Computed values

According to r2SCAN0, Ba$_{24}$CrSi$_{7}$O$_{40}$ (I$\bar{4}$m2) has a ΔE$_{f}$ of -3.14 eV per atom.
According to DFT (r2SCAN), Sr$_{2}$VN$_{3}$ (C2/c) has a ΔE$_{f}$ of -1.36 eV per atom.
At the r2SCAN+rVV10 level, Na$_{2}$PtSb$_{2}$ (Cmmm) shows a ΔE$_{f}$ of -0.36 eV per atom.
According to DFT (r2SCAN), Zr$_{2}$CuGa$_{3}$ (Cm) has a ΔE$_{f}$ of -0.60 eV per atom.
According to r2SCAN+U, CaV4O10 (P-1) has a ΔE$_{f}$ of -2.59 eV per atom.
According to DFT (r2SCAN), ZrGeSi (Cmcm) has a ΔE$_{f}$ of -0.65 eV per atom.
At the DFT (r2SCAN) level, Nb$_{4}$VSi$_{3}$ (I4/mcm) shows a ΔE$_{f}$ of -0.74 eV per atom.
At the DFT (r2SCAN) level, KAg (R-3m) shows a ΔE$_{f}$ of 0.04 eV per atom.
At the r2SCAN+rVV10 level, MgBeSn$_{2}$P$_{4}$ (I$\bar{4}$) shows a ΔE$_{f}$ of -0.33 eV per atom.
According to r2SCAN+rVV10, ScSbO$_{4}$ (Cmmm) has a ΔE$_{f}$ of -2.62 eV per atom.
At the DFT (r2SCAN) level, AgBi$_{3}$Ta$_{12}$O$_{36}$ (P1) shows a ΔE$_{f}$ of -2.69 eV per atom.
At the DFT (r2SCAN) level, Sc$_{3}$IrO$_{6}$ (R$\bar{3}$) shows a ΔE$_{f}$ of -3.04 eV per atom.